First-principles data

orthorhombic CsRbSnIBr5 (Imm2, No. 44) by LDA => cell volume per atom 33.4 A^3/atom